First-principles data

Crystal; Space group; Theory; Energy per unit area required to peel a layer from the bulk [meV/Å^2]; non-dispersion part of the exfoliation energy [meV/Å^2]
In3Te4; R-3m; r2SCAN+rVV10; 18.3; 3.9